N2 on S's site in free-standing monolayer 2H-MoS2; r2SCAN+rVV10 (remark: the same atoms are lower as another defect; not checked against measurements); zero-charge formation energy from gaseous N₂ and α-S 3.16 eV
V_Se–N_Se vacancy–substitution complex, coplanar, in isolated monolayer 2H-WSe₂; HSE06 (remark: not checked against measurements); ΔH_f(q = 0) vs N₂ gas and solid Se 4.48 eV
Fe-for-S substitution in a freestanding 2H-phase WS₂ monolayer; r2SCAN+rVV10 (remark: a lower bound, as the guest's own compounds aren't counted; not checked against measurements); neutral dopant formation energy in W-rich conditions with bcc Fe as the dopant reference 3.08 eV; neutral dopant formation energy in S-rich conditions with bcc Fe as the dopant reference 4.36 eV